Simulation summary

| formula | space group | method | m* of holes parallel to the (001) plane [m₀] |
|---|---|---|---|
| RbSr2Nb3O10 | P4/mmm | r2SCAN meta-GGA | 2.4 |